Calculated properties

| Formula | Symmetry | Theory | Result |
|---|---|---|---|
| CdCN2 | R-3m | HSE06 | maximum directional lattice thermal conductivity κ_lat at T = 300 K (BTE with HSE06 force constants) 6.31 W m⁻¹ K⁻¹ |
| Cu2ZnSiTeS3 | Cm | r2SCAN+rVV10 | formation energy from the elements -0.52 eV/atom |
| Hf4LuN5 | R-3m | r2SCAN | theoretical density 13.43 g cm⁻³; E_compound − E_competing phases 26 meV atom⁻¹; cohesive energy E_c 7.31 eV/atom; total density of states (TDOS) at E_F 0.26 per eV per atom |
| CaIr2P2 | P3_221 | PBEsol, with HSE06's band energies | thermopower magnitude at an electron density of 10¹⁸ cm⁻³ from the same model 510 uV/K; n-type density-of-states effective mass from HSE06 bands 1.91 mₑ; absolute value of the Seebeck coefficient S at p = 10¹⁸ cm⁻³ (p-type, same model) 530 uV/K; hole density-of-states effective mass (HSE06 bands) 2.06 mₑ |
| AlNOZn | Pmc2_1 | r2SCANh | high-frequency dielectric constant ε_∞ 4.00; frequency of the lowest-lying optic mode at the zone centre 109 cm-1; highest zone-centre vibrational frequency including the LO shift 917 cm-1 |
| Mg2CdZnS4 | Pmn21 | r2SCAN+rVV10 | theoretical density 3.31 g cm⁻³; E_compound − E_competing phases 31 meV atom⁻¹; cohesive energy E_c 3.62 eV/atom |
| Zn3SeS2 | Fdd2 | AMSET without the carriers' screening of phonons (r2SCAN's bands fitted to HSE06's, with spin-orbit coupling) | AMSET electron drift mobility at T = 600 K 99 cm²/(V s); AMSET-calculated power factor (PF) at 600 K, maximised over electron concentration 4.0 μW/(cm K²); n-type Seebeck coefficient S (10¹⁹ cm⁻³, 600 K, AMSET) -180 uV/K; maximum n-type thermoelectric figure of merit at 600 K for an assumed κ_L 0.20; second-best-axis μ_n at 600 K computed with AMSET 97 cm²/(V s); 1/τ_POP (electrons, pure crystal, 600 K) 87.2 per ps |
| Ba2Sb (101) | I4/mmm | r2SCAN+rVV10 | E_surf 0.52 J m⁻² |